formula; space group; case; method; remark; result
Aurivillius-phase SrBi2Ta2O9; Cmc21; Au on Bi's site; hybrid DFT (HSE06); -; "shortest Au–O separation, defect charge 0 1.97 Å; distance of the Au atom from the lattice site, charge 0 1.08 Å; shortest Au–O separation, defect charge -2 2.37 Å; distance of the Au atom from the lattice site, charge -2 0.19 Å"
the aqueous cleavage of the Si-O bond of Si(OH)2-O in the ring Si(OH)2O(SiH2O)2 (a cluster model of strained SiO2) by OH⁻ with N(CH3)4⁺; -; 3 further explicit waters, etchant at 1 mol/L, its parts already together, associative path; ωB97M-V/C-PCM//B3LYP-D4; this method missed its lab check; "free energy of the pre-reaction complex with respect to the isolated reactants at 25 °C -33.5 kJ/mol; first transition-state Gibbs energy referenced to infinitely separated reactants (silicon–oxygen bond formation and 2 hydrogen transfers, 25 °C) 24.2 kJ/mol; G_rel of the intermediate (adduct, 25 °C, separated reactants as reference) -17.2 kJ/mol; ΔG of TS2 vs. separated reactants (Si–O cleavage, 25 °C) 1.5 kJ/mol; relative free energy of the product complex (PC) at 25 °C, with the sum of the isolated reactants set to zero -41.1 kJ/mol"
pristine TiN(100); -; "surface Ti atom (bonded to 5 N, and to N of the adsorbate; 0.4 Å above the adsorbate-free surface's top heavy atom) beside intact adsorbed NH, coverage 0.86 per nm²"; PBEsol ΔSCF on r2SCAN+rVV10 geometries; "its lab check passed, but had no case like this; its calibration, in a metal, may not carry over; a bond of the surface opens"; Ti 2p3/2 core-level binding energy relative to EF (calibrated against one experimental peak) 454.98 eV
bare Mo(110); -; "band of the rock of CH2 bonded to C and Ru (mixed with the rock of CH3 bonded to C; C-C stretch of CH3 bonded to C; the higher in wavenumber of 2 such; one mode per cell) at the reacting site after the step Ru(dmbd)(CO)3 → Ru(dmbd)(CO)2* + CO* (dmbd = 2,3-dimethylbutadiene), 1.1 nm² cell"; r2SCAN+rVV10; the product may have lower forms; band composition (share of the assigned motion) 34 %
c-In2O3; -; (Mg_In–Si_In) defect complex, charge +1, spin 1/2, on the In site with 6 O at a mean 2.18 Å and the In site with 6 O at a mean 2.19 Å, about C1 symmetry; r2SCAN on HSE06 geometries; a lower, rearranged state exists; "total spin-up minus spin-down population of the In atoms -0.02 electrons; total spin-up minus spin-down population of the Mg atoms -0.01 electrons; total spin-up minus spin-down population of the O atoms 1.03 electrons; total spin-up minus spin-down population of the Si atoms -0.01 electrons"
fluorinated (110)-oriented rutile SnO2 with a surface fluorine concentration of 9.3 atoms nm⁻²; -; reaction Sn* + 4 F* + HBr(g) → Sn vacancy + SnF3Br(g) + HF(g) at a top Sn atom (originally bonded to 5 O and 1 F), 1.29 nm² cell; ωB97M-V//r2SCAN+rVV10; "r2SCAN+rVV10 missed its lab check on which materials etch; sensitive to the slab's thickness"; overall reaction energy, normalized per atom removed 5.35 eV
clean Ta(110) surface; -; "C atom (in C3H9Si; bonded to 3 H and Si) of reacted SiHMe3 (split into C3H9Si (on Ta) and H (on Ta)), coverage 0.81 per nm²"; PBEsol ΔSCF on r2SCAN+rVV10 geometries; "not checked against measurements; other products may be lower"; core-level C 1s binding-energy shift (relative to C bonded to 3 H and Si in gaseous SiHMe3, after adding the adsorbate-free surface's work function) -1.23 eV
BN; F-43m; recoiling B atom, bonded to 4 N, 184-atom cell at 0 K, kicked along [-1 0.15 0.55], 46° from pointing at a bonded neighbour, on a line that passes 0.7 Å from the N atom 2.9 Å ahead, one trajectory after a recoil of 97.2 eV; RPBE on r2SCAN geometries; not checked against measurements; trajectory's peak potential energy above that of the defect-free crystal 78.27 eV
amorphous In-Ga-Zn oxide (In:Ga:Zn = 3:2:1); -; "O atom (bonded to 1 In and 2 Ga; 2.20 Å from the defect) at interstitial H (charge -1; as a hydroxyl; nearest metals Ga at 2.3 Å, Ga at 2.6 Å, Zn at 2.6 Å, Ga at 2.7 Å and In at 2.9 Å)"; LAK on r2SCAN geometries; "such values missed their lab check; a learned potential made the glass; it may ionize in a larger cell; metals trap two of the electrons, and in HSE06 such forms are almost never as stable as charge +1"; oxygen-17 quadrupolar coupling C_Q 3.25 MHz
Sr-substituted polar orthorhombic HfO2 with Sr on 6.25% of cation sites and 3.12% of the O sites vacant to compensate it; -; clamped to the polar phase's (111) plane at -2% biaxial strain, in its own lowest orientation, one quasi-random Hf30Sr2O62 cell; DFT (r2SCAN); not checked against measurements; "min(apc, bpc, cpc) 5.008 Å; intermediate axis length of the pseudocubic unit cell 5.090 Å; pseudocubic long-axis length 5.234 Å"
Σ3 (111)[1-10] symmetric tilt grain boundary of CsCl-structured NiAl with substitutional Sn on Ni sites; -; 1.76 solute atoms per nm²; DFT (r2SCAN); not checked against measurements; E_seg (best site, relative to the matching site in bulk NiAl, negative if bound) -1.37 eV
4H-SiC; #186; (O_C–S_C) defect complex, 4H polytype, charge +1, spin 1/2, on the hexagonal site of C and the hexagonal site of C, about C1 symmetry, nucleus: Si with 1 O at 1.87 Å, 2 C at 1.88 to 1.89 Å, 1 Si at 2.39 Å and 1 S at 2.48 Å, 3.1 Å from the atom with the most spin; PBEsol on HSE06 geometries; "probably depends on the cell's size; sensitive to the k-mesh; rough, as it's sensitive to the k-mesh; the isotropic part lacks core polarization"; "isotropic hyperfine constant a(²⁹Si) -34.9 MHz; b(²⁹Si) (A∥ = a + 2b) -5.05 MHz"
monoclinic HfO2; #14; (Ca_Hf–H_i) defect complex, net spin 0 μB at charge +1 and 1 μB at charge 0, in a metastable form at charge 0; hybrid DFT (HSE06); "one charge is never the lowest (negative U); the carrier changes its orbital on the way; one vibration describes it poorly; from an extrapolated curve; such barriers missed their lab check, and real ones can be far lower"; "classical barrier for electron capture at charge state +1 (configuration-coordinate diagram) 0.00 eV; non-radiative electron-capture barrier by Marcus theory, starting from charge state +1 0.06 eV"
w-GaN:Gd with Gd at 33.3% of cation sites; -; (0001) film at -1% biaxial strain, one quasi-random Ga32Gd16N48 cell, lowest unconstrained path found for polarization reversal in 48 formula units; HSE06 on r2SCAN+rVV10 geometries; 4f levels left out; calculated Eg (at the transition state) 2.6 eV
amorphous In-Zn oxide (In:Zn = 5:1); -; "In atom (neighbours O at 2.14, 2.15, 2.16 and 2.26 Å; H at 1.79 Å; nearest metal Zn at 3.04 Å; 1.79 Å from the defect) at an O vacancy holding one H (charge +1; as H on metal; the missing O was bonded to 4 In; nearest metals In at 2.0 Å, In at 2.4 Å, In at 2.4 Å, In at 2.9 Å and In at 3.4 Å)"; LAK on r2SCAN geometries; "such values missed their lab check, which had only other elements; a learned potential made the glass"; "C_Q(¹¹⁵In) -317 MHz; quadrupolar asymmetry parameter ηQ 0.66"
O-site N with added H close to the a-SiO2/a-InGaZnO4 interface; -; 1.1 Å into the amorphous InGaZnO4 from interface 2; hybrid DFT (HSE06); "one site in one model; not checked against measurements"; binding energy (positive if bound) relative to interstitial H 6.0 Å into the amorphous InGaZnO4, Fermi level at the CBM of amorphous InGaZnO4 0.45 eV
Al3Hf; I4/mmm; free-standing 0.48 nm diameter [110] nanowire, D022 structure, 6 atoms per repeat, as Al4Hf2, 300 K, current along the wire; PBEsol on rescaled r2SCAN geometries; "not checked against measurements; partly reconstructed from the ideal cut"; "ballistic conductance Gb 1.51 G₀; conductance per unit cross-section in the ballistic limit 0.636 ×10¹⁵ S/m²; Sharvin conductance per unit area relative to the bulk value 1.38; relative conductivity σ/σ_bulk (constant-τ approximation, same τ for both) 0.782; percentage of ballistic conductance carried by majority-spin electrons 34 %"
homogeneous gas reaction in which MoOCl3 and Al(C2H5)3 swap ligands to yield MoO(C2H5)Cl2 and Al(C2H5)2Cl; -; -; r2SCAN-D4//ωB97X-D3(BJ); not checked against measurements; heat of reaction ΔH at 298 K -94.4 kJ/mol
the aqueous cleavage of the In-Sb bond of In(OH)2(H2O)-SbH2 (a cluster model of InSb) by acid hydrolysis with H3O⁺; -; 3 further explicit waters, etchant at 1 mol/L, hydrolysis; ωB97M-V/SMD//B3LYP-D4; "this method missed its lab check; the metal has fewer neighbors than in many solids, so may react far more easily than its film; the metal may hold too few waters; ωB97M-V's barriers on metals are below measured ones"; "gas-phase electronic contribution to the activation free energy at 25 °C 167.2 kJ/mol; contribution of implicit solvation to the free energy of activation at 25 °C -35.8 kJ/mol; ΔZPE‡ at 25 °C -9.0 kJ/mol; ΔH_therm contribution to ΔG‡(25 °C) -7.4 kJ/mol; ΔG‡ − ΔH‡ at 25 °C (entropic term, −TΔS‡) 18.4 kJ/mol"
TiSi; #62; point defect Hf_Ti; optB86b-vdW on r2SCAN geometries; not checked against measurements; heat of solution of hafnium (references: bulk Hf and bulk Ti) 0.10 eV
AlN(0001), with OH on three in four of the top Al atoms and H2O on the rest; -; "band of the torsion of OH bonded to Al (mixed with the torsion of OH2 bonded to Al; one mode per cell), 1.0 nm² cell"; r2SCAN+rVV10; "not checked against measurements; the slab has an unscreened polarization field; noisy force constants"; absolute IR intensity A per cell (E-field perpendicular to the surface) 1.9 km/mol
α-cristobalite SiO2(101) with 4.9 single silanols per nm²; -; "band of the Si-O stretch of OH bonded to Si (mixed with the bend of OH bonded to Si; motion of the slab's own bonds; the higher in wavenumber of 2 such; 2 modes per cell) at the reacting site after the step O-H* + SiMe3(OMe) → O-SiMe2(OMe)* + CH4, 1.6 nm² cell"; DFT (PBEsol); "such values missed their lab check in r2SCAN+rVV10; the product may have lower forms"; intensity-weighted harmonic frequency ΣI_iω_i/ΣI_i 969 1/cm
ZnSe; -; point defect Vac_Se, net spin 1 μB at charge +1 and 0 μB at charge 0; HSE06 + one-dimensional multiphonon theory; "one charge is never the lowest (negative U); one vibration describes it poorly; from an extrapolated curve; other routes probably dominate; such values missed their lab check badly, and real capture can be far faster"; "direct nonradiative multiphonon hole capture cross section at room temperature, initial charge state 0 1.2e-15 cm²; direct nonradiative multiphonon hole capture cross section at T = 150 K, initial charge state 0 9.1e-16 cm²; direct nonradiative multiphonon hole capture cross section at T = 450 K, initial charge state 0 1.1e-15 cm²; hole trapping coefficient at room temperature via direct multiphonon emission, trap charge state 0 prior to capture 1.5e-08 cm³/s; thermal activation energy of σp near 300 K, hole capture by the defect in charge state 0 0.00 eV"
bare β-Ga2O3(010); -; ordered monolayer of the amine C8H19N (R-NH2 → RNH2*, R = octyl); BEEF-vdW on rev-vdW-DF2 geometries; "this kind of calculation missed its lab check; at one density or more, includes a rearrangement of the surface"; most favourable monolayer density in terms of energy per molecule (of 1.46, 2.91 and 4.37) 1.46 molecules/nm²
F at the Σ5 (310)[001] symmetric tilt grain boundary in fcc Al; -; one solute atom per 1.01 nm²; DFT (PBEsol); the same calculation in r2SCAN missed its lab check; segregation energy from its most stable form, off the lattice sites beside an empty Al site, in bulk Al (negative if bound) (most stable site) -0.55 eV
amorphous InGaZnO_x (In/Ga/Zn molar ratio 2/1/1); -; "Zn atom (neighbours O at 1.94, 2.06 and 2.13 Å; H at 1.61 Å; nearest metal Zn at 2.83 Å; 1.61 Å from the defect) at an O vacancy with one H 2.1 Å away (charge -1; as H on metal; the missing O was bonded to 2 Ga and 1 Zn; the metals nearest to the vacant site are Ga at 1.6 Å, Zn at 1.9 Å, Ga at 1.9 Å, Ga at 2.7 Å and Zn at 3.4 Å)"; HSE06 on r2SCAN geometries; "such values missed their lab check; a learned potential made the glass; it may ionize in a larger cell; metals trap two of the electrons, and in HSE06 such forms are almost never as stable as charge +1; the sign means little, as η is near 1"; "nuclear quadrupole coupling constant C_Q of ⁶⁷Zn -34.6 MHz; quadrupolar asymmetry parameter ηQ 0.88"
gaseous NC4H8; -; name: the neutral radical of the pyrrolidino ligand; G0W0@ωB97X-D3(BJ)//ωB97X-D3(BJ); not checked against measurements; "binding energy of the occupied level numbered 13 from the HOMO, degenerate sets counted once 18.7 eV; binding energy of the occupied level numbered 14 from the HOMO, degenerate sets counted once 19.1 eV; binding energy of the occupied level numbered 15 from the HOMO, degenerate sets counted once 19.6 eV; binding energy of the occupied level numbered 16 from the HOMO, degenerate sets counted once 19.7 eV; binding energy of the occupied level numbered 17 from the HOMO, degenerate sets counted once 23.4 eV; binding energy of the occupied level numbered 18 from the HOMO, degenerate sets counted once 24.1 eV"
Se on S's site in free-standing monolayer SnS (puckered); -; -; dielectric-dependent range-separated hybrid r2SCAN; -; "thermodynamically stable charge state with the Fermi level at mid-gap 0.00 e; only stable charge state 0.00 e"
rhombohedral LaAlO3; -; point defect H_i, net spin 1 μB at charge 0 and 0 μB at charge -1; HISS; "one charge is never the lowest (negative U); one vibration describes it poorly; such barriers missed their lab check, and real ones can be far lower"; non-radiative electron-capture barrier by Marcus theory, starting from charge state 0 0.03 eV
amorphous InGaZnO_x (In/Ga/Zn molar ratio 3/1/2); -; "In atom (bonded to 6 O; 3.71 Å from the defect) at an O vacancy with one H 2.3 Å away (charge -1; as H on metal; the missing O was bonded to 3 In and 1 Ga; the metals nearest to the vacant site are Ga at 1.8 Å, In at 2.1 Å, In at 2.3 Å, In at 2.7 Å and Zn at 3.0 Å)"; LAK on r2SCAN geometries; "such values missed their lab check, which had only other elements; a learned potential made the glass; the structure isn't a minimum in HSE06; it may ionize in a larger cell; metals trap two of the electrons, and in HSE06 such forms are almost never as stable as charge +1"; C_Q(¹¹⁵In) 155 MHz
hydroxylated monoclinic ZrO2(-111) surface (4.5 bridging OH/nm²); -; "C atom (in C12H29N3Ta; bonded to N and 3 C) of the adsorbed product of the step O-H* + Ta(NtBu)(NEt2)3 → O-Ta(NtBu)(NEt2)2* + HNEt2, coverage 0.75 per nm²"; r2SCAN+rVV10; the product may have lower forms; "r(C-N) 1.49 Å; smallest bonded C–C distance 1.53 Å; longest C–C bond 1.54 Å; z − z(top heavy atom of the adsorbate-free surface) 2.1 Å"
dissociative (e,2e) ionization of gas-phase ZrCl4(PH3) to PH3⁺ and neutral ZrCl4; -; -; CCSD(T)//ωB97X-D3(BJ); not checked against measurements; thermodynamic threshold energy at 0 K 10.21 eV